{"formula": "single Ru atom adsorbed on a pseudomorphic Co bilayer on Cu(100)", "xc": "transition-state theory on r2SCAN+rVV10 with PBEsol's prefactor", "remark": "not checked against measurements; the added element's arrangement is assumed; the prefactor is assumed, and may be tenfold off", "per-path rate constant for adatom exchange with a surface atom at 25 °C [s⁻¹]": 6.8e-13, "per-path rate constant for adatom exchange with a surface atom at 100 °C [s⁻¹]": 6.1e-08, "per-path rate constant for adatom exchange with a surface atom at 250 °C [s⁻¹]": 0.027, "per-path rate constant for adatom exchange with a surface atom at 400 °C [s⁻¹]": 37}